Calculated properties

## Ba2Au4Sn3Sb in C222, Ca substituting for Ba, 1 in 6
DFT-PBEsol results
energy of substitution: 0.73 eV